{"formula": "O2 adsorbed on the bare (110) facet of Nb", "case": "coverage 0.81 per nm², reacted: split into 2 × O (on Nb), 1 O-O bond opened", "xc": "r2SCAN+rVV10", "shortest O(adsorbate)-Nb(surface) bond length [Å]": 2.01}